Simulation summary

We ran r2SCAN meta-GGA on tetragonal CsBaBiTeO6 (P4/nmm, #129) and found that its shear modulus G is 45 GPa and its E is 110 GPa. We ran r2SCAN meta-GGA on o'-diphosphorus pentoxide (Pnma, #62) and found that its calculated E_gap is 6.15 eV. Experiment gives P2O5 (amorphous) an optical gap of 8.6 eV (UV absorption edge).